Ga4As3Sb [Cm, monoclinic], Bi substituting for Sb (site 2 of 2), 1 in 6 by HSE06 => calculated gap between filled and empty levels 0.046 eV, calculated widest gap near the Fermi level 0.243 eV [lab value: GaAs0.75Sb0.25 (alloy, F-43m): band gap = 1.08 eV (film, 300 K, photoemission)]
MoCu5 [P4/mmm, tetragonal], Pd substituting for Cu (site 2 of 3), 1 in 45 by HSE06 (remark: doubtful: it includes the strain energy of another functional's geometry) => substitution energy -0.42 eV
Ta2WMoO11 [R3m, rhombohedral], atomically thin sheet, 2 layers by HISS (remark: doubtful) => electron affinity 5.93 eV
Mo3P (trimolybdenum phosphide) [I-42m, tetragonal], Se substituting for P, 25% Se by optB86b-vdW => density of states within about 0.4 eV of the Fermi level 0.746 states/eV per atom